Calculated properties

RbOs2O6 beta-pyrochlore, (001)-plane biaxial strain: +1% by PBEsol => density 7.124 g/cm³, mean distance to the nearest neighbour 2.044 Å, shortest distance from Rb to its first shell of neighbours 3.120 Å, longest distance from Rb to its first shell of neighbours 3.176 Å, strain normal to the (001) plane -0.786 %
CoCu3 (P-6m2) by PBEsol => density 9.374 g/cm³, mean distance to the nearest neighbour 2.481 Å, lattice constant a 2.481 Å, lattice constant c 8.291 Å, mean distance from the Co site to its 12 nearest neighbours 2.495 Å
monoclinic Hg2SeTe (P2) by PBEsol => density 9.096 g/cm³, mean distance to the nearest neighbour 2.647 Å, lattice constant a 7.650 Å, lattice constant b 4.393 Å, lattice constant c 9.904 Å, β of the conventional cell 90.18 °
orthorhombic Hf3TiSe8 (Cmmm) by PBEsol => density 7.747 g/cm³, mean distance to the nearest neighbour 2.691 Å, lattice constant a 8.165 Å, lattice constant b 13.08 Å, lattice constant c 4.877 Å, mean distance from the Se site to its first shell of neighbours 3.009 Å